DFT results

According to rev-vdW-DF2, a single W_Ir defect on a site 4.6 Å under the stepped (211) surface of Ir (remark: this method missed its lab check on pure metals) has an energy to replace one iridium atom with tungsten using the elemental solids as reservoirs of -1.08 eV.